SnGeSi2O8 (space group Pm) (-1.5% biaxial strain in the (100) plane) was studied in SevenNet-l3i5 (machine-learned potential), where its energy relative to the unstrained cell equals 5.674 meV/atom and its mean in-plane stress, positive in tension equals -6.411 GPa.
Hf₃N₂ (space group R3m) (ε_biax = +0.8% in the (101̄0) plane) was studied in CHGNet 0.3.0 (machine-learned potential), where its energy relative to the unstrained cell equals 1.151 meV/atom and its mean in-plane stress, positive in tension equals 1.671 GPa.
Within PET-OMat-S+D3(BJ) (machine-learned potential), orthorhombic perovskite BaPbO₃ (-1% strain applied along the [100] axis) is found to have an energy relative to the unstrained cell of 0.761 meV/atom and a uniaxial stress, positive in tension of -1.509 GPa.
Within DFT-PBE, Li₂ZnOSe (space group P4/mmm) (+2.4% strain applied along the [100] axis) is found to have an energy relative to the unstrained cell of 2.043 meV/atom and a uniaxial stress, positive in tension of 2.203 GPa.
NiAl (space group R3̄m) (ε_biax = +1.5% in the (0001) plane) was studied in MEAM (force field), where its energy relative to the unstrained cell equals 1.763 meV/atom and its mean in-plane stress, positive in tension equals 1.440 GPa.
4H-SiC (-2.4% strain applied along the [0001] axis) was studied in GFN1-xTB (tight binding), where its energy relative to the unstrained cell equals 8.958 meV/atom and its uniaxial stress, positive in tension equals -10.63 GPa.
A 2D form of VSeTe (+3% in-plane uniaxial strain perpendicular to the shortest lattice vector, other dimensions fixed) was studied in SevenNet-l3i5 (machine-learned potential), where its energy relative to the unstrained cell equals 5.594 meV/atom and its uniaxial stress, positive in tension equals 1.686 N/m.
MgO (+1.5% strain applied along the [111] axis) was studied in PET-MAD-S 1.6 (machine-learned potential), where its energy relative to the unstrained cell equals 2.372 meV/atom and its uniaxial stress, positive in tension equals 5.385 GPa.